{"formula": "CdHg4S2Se3(010) surface", "sg": "No. 44", "case": "8.5-Å-thick slab", "xc": "HSE06", "valence band maximum below the vacuum level [eV]": 6.0}
{"formula": "CSn2Y4(100) surface", "sg": "No. 139", "case": "4.7-Å-thick slab", "xc": "HISS", "valence band maximum below the vacuum level [eV]": 3.3}
{"formula": "HgTl2SnI4", "sg": "C2/m", "case": "(010) surface, 11.6 Å film", "xc": "HSE12s", "valence band maximum below the vacuum level [eV]": 5.8}
{"formula": "ordered LiTe0.5S1.5(001) surface", "sg": "No. 14", "case": "7.7-Å-thick slab", "xc": "sX-LDA", "valence band maximum below the vacuum level [eV]": 6.1}
{"formula": "Ag2BInS4(100) surface", "sg": "No. 82", "case": "13.9-Å-thick slab", "xc": "r2SCAN", "valence band maximum below the vacuum level [eV]": 5.2}
{"formula": "cadmium gallium hafnium oxide CdGa2HfO6", "sg": "No. 164", "case": "(10-10) facet, 11.9-Å-thick slab", "xc": "PBEsol", "valence band maximum below the vacuum level [eV]": 5.7}
{"formula": "CsRbHCl", "sg": "R3m", "case": "(11-20) surface, 6.8 Å film", "xc": "HSE12s", "valence band maximum below the vacuum level [eV]": 4.1}
{"formula": "magnesium lead tin sulfide Mg2Pb2SnS5", "sg": "No. 166", "case": "(11-20) facet, 5.9-Å-thick slab", "xc": "HSE06", "valence band maximum below the vacuum level [eV]": 4.4}
{"formula": "Ba2MgBi2 intermetallic", "sg": "No. 36", "case": "(110) facet, 4.8-Å-thick slab", "xc": "HSEsol", "valence band maximum below the vacuum level [eV]": 3.5}
{"formula": "cobaltite (AsCoS)", "case": "(010) facet, 11.0-Å-thick slab", "xc": "HSEsol", "valence band maximum below the vacuum level [eV]": 5.6}
{"formula": "Mo2Se3Te3W", "case": "2D sheet", "xc": "LDA", "remark": "doubtful", "valence band maximum below the vacuum level [eV]": 5.2}
{"formula": "Cs2GeCl4Br2", "sg": "I4/mmm", "case": "(101) surface, 11.9 Å film", "xc": "SCAN+rVV10", "valence band maximum below the vacuum level [eV]": 6.5}
{"formula": "Al2B4N5P", "sg": "No. 146", "case": "2D sheet, 2 monolayers", "xc": "PBEsol+D3", "remark": "doubtful", "valence band maximum below the vacuum level [eV]": 5.4}
{"formula": "α-cristobalite GeO2(101) surface", "case": "8.2-Å-thick slab", "xc": "r2SCAN", "valence band maximum below the vacuum level [eV]": 8.9}
{"formula": "rubidium sodium zinc sulfide RbNaZnS2", "sg": "No. 15", "case": "(001) facet, 10.6-Å-thick slab", "xc": "LDA", "valence band maximum below the vacuum level [eV]": 4.5}
{"formula": "ordered Sn0.5Ge0.5Te", "sg": "No. 26", "case": "2D sheet, 3 monolayers", "xc": "HSE06", "remark": "doubtful", "valence band maximum below the vacuum level [eV]": 3.8}
{"formula": "ordered WSe0.5Te1.5", "sg": "No. 10", "case": "2D sheet, 1-layer", "xc": "TASK", "remark": "doubtful", "valence band maximum below the vacuum level [eV]": 4.8}
{"formula": "sodium cadmium arsenide NaCd4As3", "sg": "No. 166", "case": "(11-20) facet, 11.1-Å-thick slab", "xc": "HSE06", "valence band maximum below the vacuum level [eV]": 4.7}
{"formula": "AsBiK6(11-20) surface", "sg": "No. 187", "case": "8.9-Å-thick slab", "xc": "r2SCAN", "valence band maximum below the vacuum level [eV]": 2.7}
{"formula": "GeO3Sn", "sg": "No. 14", "case": "2D sheet, 2 monolayers", "xc": "rVV10", "valence band maximum below the vacuum level [eV]": 6.2}
{"formula": "platinum selenide PtSe2", "sg": "No. 166", "case": "2D sheet, 3 monolayers", "xc": "HSE12s", "valence band maximum below the vacuum level [eV]": 5.4}
{"formula": "FeIO6Sr(11-20) surface", "sg": "No. 149", "case": "7.8-Å-thick slab", "xc": "BLYP", "remark": "not the ground state", "valence band maximum below the vacuum level [eV]": 5.4}
{"formula": "BaAgSF", "sg": "P4/nmm", "case": "(100) surface, 8.4 Å film", "xc": "AM05", "valence band maximum below the vacuum level [eV]": 3.8}
{"formula": "BaCINO(001) surface", "sg": "No. 62", "case": "11.8-Å-thick slab", "xc": "HSE12s", "valence band maximum below the vacuum level [eV]": 6.5}
{"formula": "Cd2S2TeZn(100) surface", "sg": "No. 44", "case": "6.2-Å-thick slab", "xc": "HSE06", "remark": "doubtful: the cells may differ in a second way, such as a distortion that only some of them made, so their differences needn't come from the stated change", "valence band maximum below the vacuum level [eV]": 5.9}
{"formula": "AlB2N3", "case": "sheet", "xc": "r²SCAN+D3(BJ)-ATM", "valence band maximum below the vacuum level [eV]": 5.6}
{"formula": "O2Te(010) surface", "sg": "No. 43", "case": "7.9-Å-thick slab", "xc": "HSE06", "valence band maximum below the vacuum level [eV]": 7.1}
{"formula": "monoclinic InNbO4(010) surface", "case": "5.8-Å-thick slab", "xc": "SCAN+rVV10", "valence band maximum below the vacuum level [eV]": 7.5}
{"formula": "Pb4S3Se", "sg": "P21/m", "case": "(010) surface, 10.5 Å film", "xc": "N12", "valence band maximum below the vacuum level [eV]": 4.3}
{"formula": "TiS2", "sg": "P63mc", "case": "sheet, 1 layer", "xc": "r2SCAN", "valence band maximum below the vacuum level [eV]": 6.0}
{"formula": "yttrium iridium oxide YIr2O6", "sg": "No. 162", "case": "(11-20) facet, 5.2-Å-thick slab", "xc": "MS-B86bl", "remark": "not the ground state", "valence band maximum below the vacuum level [eV]": 5.3}
{"formula": "LiNbO3-type MgO3Sn(11-20) surface", "case": "10.5-Å-thick slab", "xc": "r2SCAN", "valence band maximum below the vacuum level [eV]": 7.1}